Within PBEsol at r2SCAN's lattice, Li on Zn's site next to Si on Zn's site in wurtzite ZnO (P63mc) (charge +1, Cs symmetry, local vibrational mode: the highest of 8 found about its light atoms, mainly a stretch of O-Si) (remark: its lab check passed, but had no case like this; further local modes may be missing) is found to have a harmonic wavenumber of 845 cm-1. Within rev-vdW-DF2, the band of the bend of GeH bonded to Ge and two Si (mixed with the wag of AsH2 bonded to Ge; 2 modes per cell) at the reacting site after the step AsH3(g) → AsH2* + H* (at two bonded surface atoms (bare Ge and bare Ge)) on otherwise H-passivated (110) surface of Si (lateral cell size 1.3 nm²) (remark: the product may have lower forms) is found to have a harmonic wavenumber (intensity-weighted mean) of 557 cm-1.